amorphous Al2O3 with an amorphous HfO2 overlayer, Hf atom (bonded to 7 O at 2.02 to 2.36 Å; 1.7 Å from the defect's centre; 0.6 Å into the amorphous HfO2 from the interface) at an O vacancy (charge +2; 0.5 Å into the amorphous HfO2 from the interface) in a stack by PBEsol ΔSCF on HSE06 geometries (remark: atoms' shifts narrowly missed their lab check; one small model of the interface; includes a wider rearrangement of the stack; atoms move off their sites; the frozen core made Hf's shifts 21% too large in test molecules) → core-level Hf 4f binding-energy shift (relative to the same atom without the defect) 0.13 eV, initial-state part of the Hf 4f shift (relative to the same atom without the defect) 0.13 eV, final-state (screening) part of the Hf 4f shift (relative to the same atom without the defect) 0.00 eV
amorphous Si3N4 at surface coverages of 4.3 nm⁻² for NH2 and 4.3 nm⁻² for NH, band of the antisymmetric Si-C stretch of CH3 bonded to Si (mixed with the antisymmetric Si-N stretch of N bonded to three Si; the higher in wavenumber of 2 such; one mode per cell) at the reacting site after the step N-H* + SiMe3(NMe2) → N-SiMe3* + HNMe2, 1.2 nm² cell by PBEsol (remark: not checked against measurements; one small patch, and a learned potential made the glass; the product may have lower forms; less sure, as it couples to atoms that were held) → infrared intensity (per cell, field normal to the surface) 0.3 km/mol
platinum dialuminide (space group No. 225), one I atom captured by the Pt monovacancy, I next to 8 Al by r²SCAN (remark: not checked against measurements; the lowest interstitial has a host atom off its site, which may take a high barrier to reach; in the undisturbed crystal it would dissolve less, bind to vacancies much more strongly and perhaps move faster) → binding energy of interstitial I to the vacancy (positive if they attract, without zero-point energy) 2.74 eV, binding energy of interstitial I to the vacancy (positive if they attract, with zero-point energy) 2.74 eV
amorphous SiO2 with 1.4 free OH per nm², etch step (*O)2Si(OH)2 + H2O(g) + H2O(g) → (*O)Si(OH)3 + *OH + H2O(g) (H2O breaking the Si-O back bond, with a second H2O as the proton's relay; once the site has reacted with 1 H2O), at the Si that starts bonded to O at 1.61, O at 1.62, O at 1.63 and O at 1.63 Å, whose 1.63 Å bond breaks, 1.45 nm² cell by transition-state theory on HSE06-D3(BJ)//r²SCAN+rVV10 with a ωB97M-V cluster correction (remark: r2SCAN+rVV10 missed its lab check on barriers; one patch of a glass that a learned potential made; one site of one small amorphous model; the barrier may be largely the molecule's release from another site; the products lie above the transition state; the surface is metastable, as it has a lower form) → log10 of the rate constant of crossing the barrier in s⁻¹ (from the adsorbed state, 25 °C) -3.1, log10 of the rate constant of crossing the barrier in s⁻¹ (from the adsorbed state, 250 °C) 4.0, log10 of the rate constant of crossing the barrier in s⁻¹ (from the adsorbed state, 600 °C) 7.9
molybdenum (space group No. 229), Ta_Mo-O_i pair, 108-site supercell by RPBE on rescaled r²SCAN geometries (remark: not checked against measurements) → binding energy (of the most stable configuration found, positive if they attract) 0.267 eV
monoclinic zirconia, Ga(Zr)–La(Zr) center, charge -1, spin 1/2, about C1 symmetry, nucleus: Ga with 5 O at 1.91 to 2.05 Å, part of the defect, 2.89 Å from the atom with the most spin by r²SCAN on HSE06 geometries (remark: this charge is never the stable one; the isotropic part lacks core polarization; in a test radical the isotropic part was over 25% off the all-electron value) → isotropic ⁶⁹Ga hyperfine coupling a -40.7 MHz, axial ⁶⁹Ga hyperfine coupling b (A∥ = a + 2b) 0.58 MHz
amorphous In-Zn-O with In:Zn = 2:1, O atom (bonded to 4 In; 2.81 Å from the defect) at interstitial H (charge -1; as a hydroxyl; nearest metals Zn at 2.4 Å, In at 2.6 Å, In at 2.7 Å, Zn at 2.8 Å and In at 2.9 Å) by r²SCAN (remark: not checked against measurements; a learned potential made the glass; it may ionize in a larger cell; metals trap two of the electrons, and in HSE06 such forms are almost never as stable as charge +1; includes a lasting rearrangement of the glass; without the cell's charged background, about 0.2 eV higher per unit of positive charge; with the core hole its sign may differ) → initial-state O 1s binding-energy shift (relative to its element's mean in the defect-free film) 0.13 eV, initial-state O 1s binding-energy shift (relative to the same atom without the defect) 0.15 eV
amorphous In-Ga-Zn-O (In:Ga:Zn = 4:1:1), defect-free by r²SCAN (remark: such values missed their lab check, which had only other elements; a learned potential made the glass) → mean size of the quadrupole coupling C_Q of ¹¹⁵In (mean over 7 quenched samples) 199 MHz, mean size of the quadrupole coupling C_Q of ¹¹⁵In (lowest of 7 quenched samples) 184 MHz, mean size of the quadrupole coupling C_Q of ¹¹⁵In (highest of 7 quenched samples) 213 MHz, scatter (1σ) of the mean size of the quadrupole coupling C_Q of ¹¹⁵In (over 7 quenched samples) 10 MHz
monoclinic HfO2(010) between W(110) electrodes, O atom (bonded to 3 Hf at 2.07 to 2.16 Å; 4.0 Å from the defect's centre; 4.4 Å into the monoclinic HfO2(010) from the electrode's outer plane) at C on O's site (1.4 Å outside the electrode's outer plane) in a stack by r²SCAN ΔSCF (remark: atoms' shifts narrowly missed their lab check; one small model of the interface; atoms move off their sites; the oxide's binding energies are probably too high) → core-level O 1s binding energy (from the Fermi level, calibrated to one measured line) 530.84 eV
a shorted capacitor of tetragonal (P4mm) PbZr0.5Ti0.5O3 (001) between Al(001) electrodes, 16 cation planes thick, ending in (Zr,Ti)O2 below and PbO above, ordered alloy, fcc Al strained to fit the film, abrupt single-domain model, polarized away from the top interface, planes counted from the interface that the polarization points away from by r²SCAN+rVV10 (remark: not checked against measurements) → density of states at the Fermi level in cation plane 7 5.6e-07 per eV per cation, density of states at the Fermi level in cation plane 8 4.1e-07 per eV per cation, density of states at the Fermi level in cation plane 9 1.6e-07 per eV per cation, density of states at the Fermi level in cation plane 10 3.4e-06 per eV per cation, density of states at the Fermi level in cation plane 11 4.6e-06 per eV per cation, density of states at the Fermi level in cation plane 12 6.2e-05 per eV per cation
bare β-Ga2O3(010), surface Ga atom (bonded to 3 O, and to Cl of the adsorbate; 0.2 Å below the adsorbate-free surface's top heavy atom) beside reacted AlMe2Cl (split into CH3AlCl (on Ga and O) and CH3 (on Ga)), coverage 0.73 per nm² by PBEsol ΔSCF on r²SCAN+rVV10 geometries (remark: its lab check passed, but had no case like this; the surface is metastable, as it has a lower form; other products may be lower) → core-level Ga 2p3/2 binding-energy shift (relative to the substrate's own line) 0.17 eV
transition state for the protolysis reaction WBr5 + HN(CH3)2 → W(N(CH3)2)Br4 + HBr in the gas phase, doublet path by ωB97X-D3(BJ) → H-Br distance (forming bond) 1.54 Å, H-Br Mayer bond order (forming bond) 0.72
zirconium disilicide (space group No. 63), interstitial Ni (Ni(i)) diffusion, axes c < a < b by PBEsol on r²SCAN geometries (remark: not checked against measurements) → migration barrier (within the (010) plane) 3.07 eV, upper bound on the migration barrier (in all three dimensions) 4.54 eV, solution energy at the highest saddle (against bulk Ni) 2.00 eV
the reaction Ru(Me-amd)2(CO)2* → Ru(CH3NC(CH3)NCH2)(Me-amd)(CO)2* + H* on Ru(0001) precovered with 15.7 Zn per nm², 1.59 nm² cell, Me-amd: N,N'-dimethylacetamidinate by harmonic transition-state theory on RPBE//rev-vdW-DF2 (remark: may be too fast, as any rise to the separated fragments isn't counted) → log10 of the reaction probability per collision from the gas (300 °C) -21.3
antiferrodistortive strontium titanate, Ir(Ti), net spin 2 μB at charge +1 and 1 μB at charge 0 by HSE06 (remark: depends on the cell's size; may include a distortion of the host itself) → mass-weighted displacement ΔQ between the charge states (+1/0) 1.61 amu^½ Å, largest displacement of an atom between the charge states (+1/0) 0.09 Å
niobium trialuminide (space group No. 139), one B atom captured by the Nb monovacancy, B next to 4 Al and 1 Nb, including the vacancy's formation, B taken from B2H6 with release of H2, removed Nb referred to the pure element by RPBE on rescaled r²SCAN geometries (remark: not checked against measurements; a site further from the vacancy may bind it more) → solution energy (without zero-point energy) 4.29 eV, solution energy (with zero-point energy from r2SCAN) 3.95 eV